Calculated properties

crystal  system  functional  remark  result
bare TiN(100)  reaction [C4H9S]* + WF6 → F* + [C4H9S]WF5 at a full inhibitor layer of butanethiol (bound by BuSH → C4H9S* + ½ H2; 5.6 per nm²), less one molecule per cell,, 1.78 nm² cell, gas at 10 Pa  transition-state theory on r2SCAN+rVV10  not checked against measurements; an unconfirmed saddle; the reference layer relaxed to a lower form; with estimated vibrations  k_B T² d ln k/dT for the reaction from the adsorbed state at 400 °C 0.19 eV; log10 of the first-order pre-exponential factor for reaction of the adsorbed species in s⁻¹ at 400 °C 10.9; log k (base 10, k in s⁻¹) for the surface reaction from the adsorbed state at 400 °C 9.5; log10 of the reaction probability per surface collision at 400 °C -2.5
(2×1) oxygen-covered Mo(110) surface (½ ML in threefold sites)  reaction BuSH → SBu* + H* (by S-H scission, on the surface's metal atoms; BuSH = butanethiol), lateral cell area 1.12 nm², under 10 Pa of gas  transition-state theory on optB88-vdW//r2SCAN+rVV10  r2SCAN+rVV10 missed its lab check on sticking probabilities; with estimated vibrations  k_B T² d ln k/dT for the reaction from the adsorbed state at 250 °C 0.34 eV; log k (base 10, k in s⁻¹) for the surface reaction from the adsorbed state at 250 °C 9.4; log k_b (base 10, backward reaction, s⁻¹) at 250 °C 1.6; log10 of the reaction probability per surface collision at 250 °C 0.0
OH-terminated amorphous SiO2 (4.1 OH nm⁻²)  reaction [C2HN3]H* + RuO4 → [C2HN3]ORuO2(OH)* at a full inhibitor layer of 1,2,4-triazole (bound by triazole + OH* → C2H2N3* + H2O; 3.4 per nm²), lateral cell area 1.45 nm², under 10 Pa of gas  transition-state theory on optB88-vdW//r2SCAN+rVV10  not checked against measurements; one patch of a glass that a learned potential made; the slab has a lower form; with estimated vibrations  k_B T² d ln k/dT for the reaction from the adsorbed state at 250 °C 1.04 eV; log k (base 10, k in s⁻¹) for the surface reaction from the adsorbed state at 250 °C 1.7; log k_b (base 10, backward reaction, s⁻¹) at 250 °C -5.6; log10 of the reaction probability per surface collision at 250 °C -9.7
OH-terminated amorphous Al2O3 (7.2 OH nm⁻²)  reaction [C6H6N]* + WF6 → F* + [C6H6N]WF5 at a full inhibitor layer of aniline (bound by aniline + OH* → C6H6N* + H2O; 4.5 per nm²), lateral cell area 1.11 nm², under 10 Pa of gas  transition-state theory on optB88-vdW//r2SCAN+rVV10  not checked against measurements; from a constrained structure, not a true saddle; one patch of a glass that a learned potential made; the slab has a lower form; the top may be a constrained point on the way into the layer; with estimated vibrations  k_B T² d ln k/dT for the reaction from the adsorbed state at 400 °C 1.70 eV; log k (base 10, k in s⁻¹) for the surface reaction from the adsorbed state at 400 °C -1.7; log10 of the reaction probability per surface collision at 400 °C -15.1
bare Cu(111) surface  reaction Ru(tmm)(CO)3 → Ru(CO)3* + tmm* (Ru(tmm)(CO)3 = tricarbonyl(trimethylenemethane)ruthenium) at a full inhibitor layer of butylamine (bound by BuNH2 → C4H10N* + ½ H2; 6.1 per nm²), lateral cell area 1.48 nm², under 10 Pa of gas  transition-state theory on r2SCAN+rVV10  not checked against measurements; a surface atom is drawn up, over an unknown barrier; from a constrained structure, not a true saddle; its electronic state is in doubt; with estimated vibrations  k_B T² d ln k/dT for the reaction from the adsorbed state at 250 °C 3.45 eV; log10 of the first-order pre-exponential factor for reaction of the adsorbed species in s⁻¹ at 250 °C 13.3; log k (base 10, k in s⁻¹) for the surface reaction from the adsorbed state at 250 °C -19.9; log10 of the reaction probability per surface collision at 250 °C -35.5
a-Si3N4 with an areal density of 4.3 per nm² for NH2 and 4.3 per nm² for NH  reaction [C5H7O2]* + Ru(dmbd)(CO)3 → [C5H7O2]Ru(dmbd)(CO)2* + CO (Ru(dmbd)(CO)3 = tricarbonyl(2,3-dimethylbutadiene)ruthenium) at a full inhibitor layer of acetylacetone (enol) (bound by Hacac + NH2* → C5H7O2* + NH3; 3.4 per nm²), less one molecule per cell,, lateral cell area 1.16 nm², under 10 Pa of gas  transition-state theory on optB88-vdW//r2SCAN+rVV10  not checked against measurements; an unconfirmed saddle; its edge-sharing tetrahedra may be unusually reactive; one patch of a glass that a learned potential made; the slab has a lower form; with estimated vibrations  k_B T² d ln k/dT for the reaction from the adsorbed state at 250 °C 1.93 eV; log k (base 10, k in s⁻¹) for the surface reaction from the adsorbed state at 250 °C -4.4; log k_b (base 10, backward reaction, s⁻¹) at 250 °C 7.5; log10 of the reaction probability per surface collision at 250 °C -13.6
bare W(110)  reaction Hf(NMe2)4 → C8H23HfN4* + H* (by C-H scission; Hf(NMe2)4 = tetrakis(dimethylamido)hafnium) at a full inhibitor layer of acetylacetone (enol) (bound by Hacac → C5H7O2* + ½ H2; 2.7 per nm²), 1.48 nm² cell, gas at 10 Pa  transition-state theory on optB88-vdW//r2SCAN+rVV10  not checked against measurements; an unconfirmed saddle; with estimated vibrations  k_B T² d ln k/dT for the reaction from the adsorbed state at 250 °C 1.67 eV; log k (base 10, k in s⁻¹) for the surface reaction from the adsorbed state at 250 °C -7.6; log10 of the reaction probability per surface collision at 250 °C -18.8
bare Ru(0001) surface  reaction Hf(MeCp)2Me(OMe) → C14H19HfO* + H* (by C-H scission; Hf(MeCp)2Me(OMe) = methoxo(methyl)bis(methylcyclopentadienyl)hafnium) at a full inhibitor layer of bis(dimethylamino)dimethylsilane (bound by SiMe2(NMe2)2 → SiC6H17N2* + ½ H2; 1.9 per nm²), lateral cell area 1.57 nm², under 10 Pa of gas  transition-state theory on rev-vdW-DF2//r2SCAN+rVV10  not checked against measurements; the inhibitors move aside, over an unknown barrier; with estimated vibrations  k_B T² d ln k/dT for the reaction from the adsorbed state at 250 °C 1.55 eV; log k (base 10, k in s⁻¹) for the surface reaction from the adsorbed state at 250 °C -4.5; log k_b (base 10, backward reaction, s⁻¹) at 250 °C 6.7; log10 of the reaction probability per surface collision at 250 °C -17.6